First-principles data

Task: estimate the PBEsol result for tetragonal gadolinia [P-4m2].
Answer: heat of formation -3.37 eV atom⁻¹
Experiment gives Gd2O3 (phase not stated) a formation enthalpy of -1816 kJ/mol (from heat of combustion of Gd metal, per Gd atom).